First-principles data

(110) ZnTiO3 surface [P-1, No. 2], 11.7 Å film by DFT (LDA) → ionization potential 6.3 eV
(110) HfMnIrRh surface [F-43m, No. 216], 6.6 Å film by MACE-MPA-0 (machine-learned potential) → surface energy 1.8 J/m2
(11-20) LaFeSi2 surface [R-3m, No. 166], 5.9 Å film by DFT-PBEsol (remark: doubtful) → surface energy 1.7 J/m2
Ti2Si3C5 [Imm2, No. 44], N atom occupying a C lattice site (next to 4 Si), 1 in 25 by DFT-HSE06 (remark: doubtful: it includes the strain energy of another functional's geometry) → substitution energy -1.4 eV